DFT results

With r2SCAN+rVV10, we obtain for wurtzite AlN co-doped with Mg (8.33% of cation sites) and Hf (8.33% of cation sites) (film orientation (0001), -2% biaxial strain, single quasi-random Al40Mg4Hf4N48 supercell, mono-domain) (remark: this method missed its lab check) a piezoelectric charge constant d33,f of a clamped film, perpendicular to the film plane of 4.11 pm/V.
Calculations on wurtzite ZnS doped with 16.7% Ca on the cation sites (zero external stress, random alloy modelled by one Zn40Ca8S48 SQS, no domain walls) with DFT (r2SCAN) (remark: not checked against measurements; functionals disagree widely) yield a substrate-clamped piezoelectric response d33,f along c of 8.03 pm/V.
With r2SCAN+rVV10, we obtain for polar orthorhombic Hf0.5Zr0.5O2 whose cation sites are 6.25% Al and 6.25% Y, with 3.12% of the O sites vacant to compensate (mechanically free, single Hf14Zr14Al2Y2O62 SQS, monodomain, long axis as 1, polarization as 3, sign of P taken from the fluorite reference) (remark: not checked against measurements) a substrate-clamped piezoelectric response d33,f along c of -5.42 pm/V.
Calculations on wurtzite AlN doped with 16.7% La on the cation sites (film orientation (0001), +3% biaxial strain, single quasi-random Al40La8N48 supercell, mono-domain) with DFT (r2SCAN) (remark: the same calculation in r2SCAN+rVV10 missed its lab check) yield a piezoelectric charge constant d33,f of a clamped film, perpendicular to the film plane of 6.20 pm/V.
Calculations on wurtzite Al0.75Sc0.25N doped with 8.33% B on the cation sites (film orientation (0001), +2% biaxial strain, single quasi-random Al32Sc12B4N48 supercell, mono-domain) with DFT (PBEsol) (remark: the same calculation in r2SCAN+rVV10 missed its lab check) yield a piezoelectric charge constant d33,f of a clamped film, perpendicular to the film plane of 17.87 pm/V.
Calculations on Al-doped polar orthorhombic Hf0.5Zr0.5O2 (Pca2₁) with Al on 6.25% of cation sites and charge-compensating vacancies on 1.56% of O sites ((001) film, -3% biaxial strain, Hf15Zr15Al2O63 SQS cell, single domain, axis 1 = long axis, axis 3 ∥ P (fluorite reference)) with DFT (PBEsol) (remark: not checked against measurements) yield a piezoelectric charge constant d33,f of a clamped film, perpendicular to the film plane of -0.20 pm/V.
With r2SCAN+rVV10, we obtain for Al-doped polar orthorhombic HfO2 (Pca2₁) with Al on 6.25% of cation sites and charge-compensating vacancies on 1.56% of O sites ((111) film, +2% biaxial strain, Hf30Al2O63 SQS cell, single domain, axis 1 = long axis, axis 3 ∥ P (fluorite reference)) (remark: not checked against measurements) a piezoelectric charge constant d33,f of a clamped film, perpendicular to the film plane of 1.45 pm/V.
With r2SCAN+rVV10, we obtain for wurtzite AlN co-doped with Zn (8.33% of cation sites) and Hf (8.33% of cation sites) (film orientation (0001), -1% biaxial strain, single quasi-random Al40Zn4Hf4N48 supercell, mono-domain) (remark: this method missed its lab check) a piezoelectric charge constant d33,f of a clamped film, perpendicular to the film plane of 4.48 pm/V.
Calculations on wurtzite ZnO with Mg on 33.3% of the cation sites ((0001) film at -3% biaxial strain, one quasi-random Zn32Mg16O48 cell, single domain) with DFT (r2SCAN) (remark: the same calculation in r2SCAN+rVV10 missed its lab check) yield a piezoelectric charge constant d33,f of a clamped film, perpendicular to the film plane of 3.75 pm/V.
Calculations on polar orthorhombic (Pca21) ZrO2 with Ba on 3.12% of the cation sites and compensating vacancies on 1.56% of the O sites ((111) film at +1% biaxial strain, one quasi-random Zr31BaO63 cell, single domain, axis 1 the long one and 3 along the polarization as counted from fluorite) with DFT (PBEsol) (remark: not checked against measurements) yield a piezoelectric charge constant d33,f of a clamped film, perpendicular to the film plane of -2.12 pm/V.
With DFT (r2SCAN), we obtain for wurtzite GaN co-doped with Mg (16.7% of cation sites) and Si (16.7% of cation sites) (film orientation (0001), +2% biaxial strain, single quasi-random Ga32Mg8Si8N48 supercell, mono-domain) (remark: the same calculation in r2SCAN+rVV10 missed its lab check) a piezoelectric charge constant d33,f of a clamped film, perpendicular to the film plane of 3.66 pm/V.
With r2SCAN+rVV10, we obtain for Mn-doped polar orthorhombic HfO2 (Pca2₁) with Mn on 9.38% of cation sites and charge-compensating vacancies on 4.69% of O sites (mechanically free, single Hf29Mn3O61 SQS, monodomain, long axis as 1, polarization as 3, sign of P taken from the fluorite reference) (remark: not checked against measurements; the polar phase is strongly distorted) a substrate-clamped piezoelectric response d33,f along c of 1.81 pm/V.
Calculations on wurtzite AlN doped with 8.33% Gd on the cation sites (film orientation (0001), +3% biaxial strain, single quasi-random Al44Gd4N48 supercell, mono-domain) with r2SCAN+rVV10 (remark: this method missed its lab check) yield a piezoelectric charge constant d33,f of a clamped film, perpendicular to the film plane of 8.52 pm/V.
Calculations on wurtzite GaN doped with 50% Sc on the cation sites (film orientation (0001), -3% biaxial strain, single quasi-random Ga24Sc24N48 supercell, mono-domain) with DFT-LDA (remark: the same calculation in r2SCAN+rVV10 missed its lab check) yield a piezoelectric charge constant d33,f of a clamped film, perpendicular to the film plane of 6.85 pm/V.
With DFT (r2SCAN), we obtain for Pca2₁ ZrO2 with 6.25% Ge on the cation sites ((111) film, -2% biaxial strain, Zr30Ge2O64 SQS cell, single domain, axis 1 = long axis, axis 3 ∥ P (fluorite reference)) (remark: not checked against measurements) a piezoelectric charge constant d33,f of a clamped film, perpendicular to the film plane of -16.82 pm/V.
With DFT-LDA, we obtain for wurtzite Al0.67Sc0.33N doped with 16.7% B on the cation sites (film orientation (0001), 0% biaxial strain, single quasi-random Al24Sc16B8N48 supercell, mono-domain) (remark: the same calculation in r2SCAN+rVV10 missed its lab check) a piezoelectric charge constant d33,f of a clamped film, perpendicular to the film plane of 15.41 pm/V.
With DFT (r2SCAN), we obtain for Zn-doped polar orthorhombic Hf0.5Zr0.5O2 (Pca2₁) with Zn on 3.12% of cation sites and charge-compensating vacancies on 1.56% of O sites ((001) film, +2% biaxial strain, Zr16Hf15ZnO63 SQS cell, single domain, axis 1 = long axis, axis 3 ∥ P (fluorite reference)) (remark: not checked against measurements) a piezoelectric charge constant d33,f of a clamped film, perpendicular to the film plane of -5.49 pm/V.
With DFT (PBEsol), we obtain for wurtzite AlN with Zn on 8.33% of the cation sites and Zr on 8.33% of the cation sites ((0001) film at +3% biaxial strain, one quasi-random Al40Zn4Zr4N48 cell, single domain) (remark: the same calculation in r2SCAN+rVV10 missed its lab check) a piezoelectric charge constant d33,f of a clamped film, perpendicular to the film plane of 12.76 pm/V.
Calculations on wurtzite AlN with Ca on 8.33% of the cation sites and Si on 8.33% of the cation sites ((0001) film at -3% biaxial strain, one quasi-random Al40Ca4Si4N48 cell, single domain) with DFT (r2SCAN) (remark: the same calculation in r2SCAN+rVV10 missed its lab check) yield a piezoelectric charge constant d33,f of a clamped film, perpendicular to the film plane of 2.22 pm/V.
Calculations on Pca2₁ HfO2 with 12.5% Ce on the cation sites ((111) film, 0% biaxial strain, Hf28Ce4O64 SQS cell, single domain, axis 1 = long axis, axis 3 ∥ P (fluorite reference)) with r2SCAN+rVV10 (remark: not checked against measurements) yield a piezoelectric charge constant d33,f of a clamped film, perpendicular to the film plane of -2.17 pm/V.
With DFT-LDA, we obtain for Gd-doped polar orthorhombic HfO2 (Pca2₁) with Gd on 6.25% of cation sites and charge-compensating vacancies on 1.56% of O sites ((111) film, +1% biaxial strain, Hf30Gd2O63 SQS cell, single domain, axis 1 = long axis, axis 3 ∥ P (fluorite reference)) (remark: not checked against measurements) a piezoelectric charge constant d33,f of a clamped film, perpendicular to the film plane of -0.85 pm/V.
Calculations on wurtzite Al0.75Sc0.25N doped with O (6.25% of anion sites), charge-compensated by cation vacancies (2.08% of cation sites) (film orientation (0001), +3% biaxial strain, single quasi-random Al35Sc12N45O3 supercell, mono-domain) with DFT (r2SCAN) (remark: the same calculation in r2SCAN+rVV10 missed its lab check) yield a piezoelectric charge constant d33,f of a clamped film, perpendicular to the film plane of 15.38 pm/V.
Calculations on wurtzite AlN doped with 8.33% Lu on the cation sites (film orientation (0001), -3% biaxial strain, single quasi-random Al44Lu4N48 supercell, mono-domain) with DFT (PBEsol) (remark: the same calculation in r2SCAN+rVV10 missed its lab check) yield a piezoelectric charge constant d33,f of a clamped film, perpendicular to the film plane of 2.93 pm/V.
With r2SCAN+rVV10, we obtain for wurtzite GaN doped with 16.7% Gd on the cation sites (film orientation (0001), 0% biaxial strain, single quasi-random Ga40Gd8N48 supercell, mono-domain) (remark: this method missed its lab check) a piezoelectric charge constant d33,f of a clamped film, perpendicular to the film plane of 4.17 pm/V.
Calculations on Pca2₁ HfO2 with 6.25% Ti on the cation sites ((111) film, -1% biaxial strain, Hf30Ti2O64 SQS cell, single domain, axis 1 = long axis, axis 3 ∥ P (fluorite reference)) with DFT (PBEsol) (remark: not checked against measurements) yield a piezoelectric charge constant d33,f of a clamped film, perpendicular to the film plane of -1.55 pm/V.
Calculations on polar o-ZrO2 co-doped on the cation sublattice with Y (6.25%) and Nb (6.25%) ((001) film, 0% biaxial strain, Zr28Y2Nb2O64 SQS cell, single domain, axis 1 = long axis, axis 3 ∥ P (fluorite reference)) with DFT (PBEsol) (remark: not checked against measurements) yield a piezoelectric charge constant d33,f of a clamped film, perpendicular to the film plane of -4.59 pm/V.
Calculations on wurtzite GaN doped with 8.33% Gd on the cation sites (film orientation (0001), 0% biaxial strain, single quasi-random Ga44Gd4N48 supercell, mono-domain) with DFT-LDA (remark: the same calculation in r2SCAN+rVV10 missed its lab check) yield a piezoelectric charge constant d33,f of a clamped film, perpendicular to the film plane of 3.24 pm/V.
With DFT (r2SCAN), we obtain for wurtzite AlN doped with 50% Sc on the cation sites (film orientation (0001), +1% biaxial strain, single quasi-random Al24Sc24N48 supercell, mono-domain) (remark: not checked against measurements) a piezoelectric charge constant d33,f of a clamped film, perpendicular to the film plane of 35.22 pm/V.
With DFT (r2SCAN), we obtain for the polar o-phase of HfO2 (Pca2₁) (biaxially strained (-1%) (101) film, monodomain state, direction 1 the long axis and direction 3 the polar axis, with P measured from fluorite) (remark: not checked against measurements) a piezoelectric charge constant d33,f of a clamped film, perpendicular to the film plane of -4.50 pm/V.
With DFT (r2SCAN), we obtain for wurtzite GaN doped with 58.3% Sc on the cation sites (zero external stress, random alloy modelled by one Sc28Ga20N48 SQS, no domain walls) (remark: the same calculation in r2SCAN+rVV10 missed its lab check) a substrate-clamped piezoelectric response d33,f along c of 32.21 pm/V.
With r2SCAN+rVV10, we obtain for Mg-doped polar orthorhombic HfO2 (Pca2₁) with Mg on 3.12% of cation sites and charge-compensating vacancies on 1.56% of O sites ((111) film, +2% biaxial strain, Hf31MgO63 SQS cell, single domain, axis 1 = long axis, axis 3 ∥ P (fluorite reference)) (remark: not checked against measurements) a piezoelectric charge constant d33,f of a clamped film, perpendicular to the film plane of -0.03 pm/V.
With DFT (r2SCAN), we obtain for Ba-doped polar orthorhombic ZrO2 (Pca2₁) with Ba on 6.25% of cation sites and charge-compensating vacancies on 3.12% of O sites ((111) film, +2% biaxial strain, Zr30Ba2O62 SQS cell, single domain, axis 1 = long axis, axis 3 ∥ P (fluorite reference)) (remark: not checked against measurements; the polar phase is strongly distorted) a piezoelectric charge constant d33,f of a clamped film, perpendicular to the film plane of 1.56 pm/V.